CsBCl₄ in No. 62 / HSE06 hybrid DFT / calculated least direct gap: 7.25 eV